According to DFT-HSE06, BeSiAs2 (Pna21) has a computed least direct gap of 1.32 eV, a computed band gap with spin-orbit coupling of 1.21 eV, a density of 4.12 g/cm³ and an energy above competing phases of 14 meV/atom.